First-principles data

Calculations on Rb3GaP2O8 (C2/m) with DFT (r2SCAN) yield an electron effective mass of 0.49 m_e.

With BLYP, we obtain for Cs2AcLaTeS3 (Pm) (remark: doubtful) an electron effective mass of 0.66 m_e.

Calculations on RbLiZnO2 (P3m1) with DFT (PBEsol) yield an electron effective mass of 0.29 m_e.

Calculations on NaMoGa2F6 (Fm-3m) with DFT (r2SCAN) yield an electron effective mass of 0.53 m_e.

Calculations on RbLaO2 (R-3m) with DFT (PBEsol) yield an electron effective mass of 0.68 m_e.

Calculations on Cs2Pd2CoS4 (Fmmm) with r2SCAN+rVV10 yield an electron effective mass of 0.92 m_e.

Calculations on GaVO4 (I-4) with mBEEF yield an electron effective mass of 2.26 m_e.

With DFT (r2SCAN), we obtain for RbLuIn2I6 (R3) (remark: doubtful) an electron effective mass of 1.88 m_e.

With r2SCAN+SOC, we obtain for stannite Ag2ZnSiS4 an electron effective mass of 0.23 m_e.

Calculations on Cs2SF4Cl2 (I4/m) with AM05 (remark: doubtful) yield an electron effective mass of 2.46 m_e.

Calculations on RbTlSe (R3m) with MS0 yield an electron effective mass of 0.67 m_e.

Calculations on Y2ZrO5 (Cmcm) with r2SCAN+D3(BJ) yield an electron effective mass of 0.82 m_e.

With HSE06+D3(BJ), we obtain for InGaSTe (P-3m1) an electron effective mass of 0.15 m_e.

With DFT (r2SCAN), we obtain for YSc2InN4 (I4/mmm) an electron effective mass of 0.36 m_e.

Calculations on KNa2TlBrCl3 (Pm) with HSE03 yield an electron effective mass of 0.75 m_e.

Calculations on CaC4Se4 (I4_1/amd) with DFT (PBEsol) (remark: doubtful) yield an electron effective mass of 0.56 m_e.